Simulation summary

Task: estimate the PBEsol result for hexagonal lanthanum sesquioxide (uniaxial [11-20] strain of -1%) (remark: doubtful).
Answer: electron effective mass 1.35 m_e

Q: What does r²SCAN give for orthorhombic Ta2MoO8 (tantalum molybdenum oxide) (#35) (+2.4% biaxial strain in (100), no Poisson relaxation) (remark: doubtful)?
A: The electron effective mass is 3.34 m_e.